crystal & symmetry & case & method & remark & result \\
\hline
hexagonal Ru & P6$_{3}$/mmc & Ni_Ru at the (0001) I2 stacking fault & r2SCAN & - & Bader charge on Ni at the site closest to the fault plane 0.02 e; nearest-neighbour distance of Ni at the site closest to the fault plane 2.633 Å; Bader charge on Ni in the bulk-like region far from the fault 0.02 e; d$_{NN}$(Ni) far from the fault 2.629 Å; relaxation volume at a bulk-like site far from the fault plane -2.3 Å^3 \\
amorphous oxide of Ga and Zn in the atomic ratio 1:1 & - & O atom (bonded to 3 Ga and 1 Zn; to 2 Ga and 1 Zn without the defect; 2.18 Å from the defect) at an O vacancy (charge +2; the missing O was bonded to 2 Ga and 1 Zn; nearest metals Ga at 1.9 Å, Ga at 2.0 Å, Zn at 2.2 Å, Zn at 3.1 Å and Ga at 3.2 Å) & LAK on r²SCAN geometries & such values missed their lab check; a learned potential made the glass & ¹⁷O C_Q -3.24 MHz \\
gaseous AuBr2 & - & name: gold dibromide & r²SCAN-D4//ωB97X-D3(BJ) & not checked against measurements; includes a large, rough spin-orbit shift; a ground state's spin is unsure; the ion may have a lower form & adiabatic ionization energy (rearranged cation) 10.76 eV \\
reactant complex of the gas-phase oxidative addition Ru(chd)(CO)2 + Si2H6 → Ru(SiH3)2(chd)(CO)2 & - & singlet; chd: 1,3-cyclohexadiene & PW6B95-D3(BJ)//ωB97X-D3(BJ) & not checked against measurements & relative enthalpy at 298 K (vs. separated reactants) -108.4 kJ/mol \\
the gas-phase ion-pair formation e⁻ + MoCl3(NEt2) → MoCl3⁻ + NEt2⁺ (rearranged) + e⁻ & - & - & r²SCAN-D4//ωB97X-D3(BJ) & not checked against measurements & thermochemical threshold at 0 K 5.84 eV \\
gaseous PH2(NEtMe) & - & name: (ethylmethylamino)phosphine & binary-encounter-Bethe (BEB) theory on Hartree-Fock orbitals with an ωB97M-V threshold & not checked against measurements & peak total electron-impact ionisation cross-section 14.5 Å²; electron energy at which the ionization cross section peaks 72 eV \\
cubic Ag & Fm$\bar{3}$m & free-standing [111] nanowire (d = 0.98 nm), 31 atoms per unit cell & RPBE on rescaled r²SCAN geometries & this method missed its lab check on elements' work functions & work function 3.88 eV \\
m-HfO$_{2}$ & - & interstitial oxygen, charge -1, spin 1/2, about C1 symmetry, nucleus: Hf with 7 O at 2.05 to 2.25 Å, 3.17 Å from the atom with the most spin & HSE06 & this charge is never the stable one; the isotropic part lacks core polarization & Hf-177 isotropic HFCC -10.6 MHz; ¹⁷⁷Hf anisotropic hyperfine parameter b (A∥ = a + 2b) -0.38 MHz \\
H-terminated Si(110) (apart from the reaction site) & - & band of the bend of SiH bonded to Si (mixed with the bend of SiH bonded to three Si; one mode per cell) at the reacting site after the step SiH2CH3* → SiH* + CH4(g) (at two bonded surface atoms (Si-SiH2CH3 and Si-H)), computational cell 1.3 nm² in area & rev-vdW-DF2 & not checked against measurements; the product may have lower forms & integrated IR absorption intensity per cell, polarised along the surface normal 0.3 km/mol \\
tin-alloyed rutile TiO$_{2}$ containing 1 Sn in place of Ti per 8 formula units & - & C2/m, stress-free & DD-PBE0 on r²SCAN+rVV10 geometries & not checked against measurements & theoretical bandgap energy 3.2 eV \\
Al(Me-amd) adsorbed on Al-terminated θ-CuAl2(001) precovered with 10.9 Al per nm² & - & 1.46 nm² cell, Me-amd: N,N'-dimethylacetamidinate & rev-vdW-DF2 & this method missed its lab check on clean surfaces; the surface itself rearranges & formation energy relative to Al(s), CH$_{4}$(g), NH$_{3}$(g) and H$_{2}$(g) 2.46 eV; adsorption energy difference from the bare surface (positive if weaker) -0.27 eV \\
isolated neutral Li–Ba atom pair & - & lowest state found, E(AB) − E(A) − E(B) & scalar-relativistic LDA & not checked against measurements & interaction energy at a separation of 0.1 Å 11092.3 eV; interaction energy at a separation of 0.125 Å 7677.1 eV; interaction energy at a separation of 0.15 Å 5617.0 eV; interaction energy at a separation of 0.2 Å 3313.5 eV; interaction energy at a separation of 0.25 Å 2088.6 eV; interaction energy at a separation of 0.3 Å 1384.6 eV \\